First-principles data

| compound | symmetry | system | theory | result |
|---|---|---|---|---|
| Pd4SbSn | No. 12 | 119Sn Mössbauer effect | r2SCAN | Sn isomer shift relative to CaSnO3 or SnO2 1.86 mm/s; QS(Sn) -1.86 mm/s; electric field gradient V_zz at Sn 21.0 ×10²¹ V/m²; asymmetry parameter of the electric field gradient at Sn 0.64 |
| Nb2Ta5Ti | No. 139 | - | r2SCAN | ε_2 at 3 eV excluding the intraband (Drude) term 17; ε_2 at 5 eV excluding the intraband (Drude) term 18 |